compound & space group & system & method & remark & result \\
\hline
Cd4Zn2STe5 & Cm & Sb(Te) center (site 1 of 5), on 1 of 15 sublattice sites & optB86b-vdW & doubtful: it includes the strain energy of another functional's geometry & substitution energy 1.55 eV \\
Y6ZnSe5 & C2/m & neutral Se vacancy (site 3 of 3), 36-atom cell & r2SCAN & - & density of states within about 0.4 eV of the Fermi level 0.381 states/eV per atom \\
Ag3Cu3Sn2 & P4mm & Cd(Sn) center (next to 4 Ag and 8 Cu), on 1 of 8 sublattice sites & r2SCAN & - & substitution energy -0.23 eV \\
MgMoF6 & C2/m & O(F) center (site 1 of 2), on 1 of 24 sublattice sites & r²SCAN+D3(BJ) & - & lattice constant a 4.994 Å; lattice constant b 8.262 Å; lattice constant c 4.994 Å; mean distance from the doped site to its 2 nearest neighbours 1.873 Å; change in volume per atom -0.137 % \\
CsHgBiF6 & P312 & - & PBEsol & without LO-TO splitting & highest zone-center phonon frequency 406 cm⁻¹ \\
Hf2TiSSe5 & Cm & P(Se) center (site 5 of 5), on 1 of 15 sublattice sites & vdW-DF-cx & - & theoretical gap between filled and empty levels 0.000 eV \\
potassium fluoride & Pm-3m & O(F) center, on 1 of 16 sublattice sites & AM05 & - & net spin moment of the cell 1 μB; largest spin moment on one atom 0.907 μB \\
Tl2CSe3 & C2/c & - & HSE06 & - & theoretical band gap 2.03 eV \\
(100)-oriented Ca2Au2Al surface & C2/c & 9.8 Å thick film & PBEsol & - & surface energy 0.71 J/m² \\
ScAgP2O7 & C2 & - & TPSS & - & theoretical widest gap near the Fermi level 3.158 eV; theoretical gap between filled and empty levels 3.158 eV \\
germanium ditelluride & I-42d & B(Ge) center, on 1 of 16 sublattice sites & PBEsol & - & theoretical gap between filled and empty levels 0.000 eV \\
InGaAl2P4 & Pmm2 & In(Al)⁰ center, 64-atom supercell, elemental reference states & MS1 & doubtful: it includes the strain energy of another functional's geometry & formation energy 1.23 eV \\
(100)-oriented Zr4NS surface & I41md & 7.9 Å thick film & r²SCAN+SOC & - & work function 3.23 eV \\
(001)-oriented Mn5Ga6 surface & Immm & 17.7 Å thick film & EV93 & - & density of states within about 0.2 eV of the Fermi level 0.582 states/eV per atom; spin polarisation near the Fermi level -31.71 %; largest spin moment on one atom 3.644 μB \\
CdI2-type hafnium(IV) telluride & - & isolated sheet, number of layers: 1 & r2SCAN & - & density of states within about 0.2 eV of the Fermi level 0.186 states/eV per atom \\
PbBi2S4 & R-3m & isolated sheet, number of layers: 2 & r²SCAN+rVV10 & - & cleavage energy 0.28 J/m² \\
Ti3Se & Cmcm & - & r²SCAN+D3(BJ)-ATM & - & formation energy -0.75 eV per atom \\
NiO2F & C2221 & (110) surface, 11.9 Å film & MS-PBEl & - & theoretical band gap 0.00 eV \\
Ti4Nb3VN8 & Cm & Mo substituting for Ti (site 3 of 4), 1 in 12 & HSE06 & doubtful: the cell isn't fully relaxed & density of states within about 0.4 eV of the Fermi level 0.274 states/eV per atom \\
Sr2PdAg & - & (110) slab, thickness ≈ 13 Å & r2SCAN & doubtful & density of states within about 0.2 eV of the Fermi level 0.523 states/eV per atom \\
Rb2KMnF6 & I4/m & V(F)⁰ center (4-fold site), 30-atom supercell & HISS & doubtful & theoretical widest gap near the Fermi level 3.231 eV \\
SrLa2Ag2Al7 & C2/m & V(Al)⁰ center (6-fold site), 36-atom supercell & vdW-DF-cx & - & density of states within about 0.4 eV of the Fermi level 0.494 states/eV per atom \\
AuInBi & P63mc & - & r2SCAN & - & bulk modulus 58 GPa \\
K2NaGa3Te6 & C2/m & - & OFR2 & - & theoretical band gap 0.00 eV \\
Pb3Sn2HgSe6 & P-1 & Sb(Pb) center (site 2 of 2), on 1 of 9 sublattice sites & HSE06 & - & density of states within about 0.4 eV of the Fermi level 0.143 states/eV per atom \\
CdZnSnPbAs4 & I-4 & - & r2SCAN & - & theoretical band gap 0.00 eV \\
Ba3SrTa2O9 & P-3m1 & Re substituting for Ta, 1 in 4 & PBEsol & - & net spin moment of the cell 2 μB; largest spin moment on one atom 0.876 μB \\
(001)-oriented Zr6NbRh5 surface & Immm & 13.7 Å thick film & PBEsol & - & work function 4.13 eV \\
Mg2TeO5 & C2/c & neutral Te vacancy, 48-atom cell, from the pure elements & PET-OMat-S (machine-learned potential) & - & formation energy 12.41 eV \\
barium zinc diphosphate & P-1 & Ga(Zn) center, on 1 of 4 sublattice sites & r2SCAN & - & substitution energy 1.66 eV \\
(10-10)-oriented Ti3Nb3Ge2Si surface & P-62m & 17.7 Å thick film & LDA & - & density of states within about 0.2 eV of the Fermi level 0.722 states/eV per atom \\
In8P4As3Sb & P3m1 & In(i)⁰ center, 48-atom supercell & HSE06 & - & theoretical gap between filled and empty levels 0.000 eV \\